Calculated properties

Formula & Symmetry & Functional & Mixing energy relative to NbNO and NbNS in the P21/c structure [meV/atom] \\
\hline
Nb$_{2}$N$_{2}$SO & P$\bar{1}$, triclinic & DFT-r2SCAN & 55.16 \\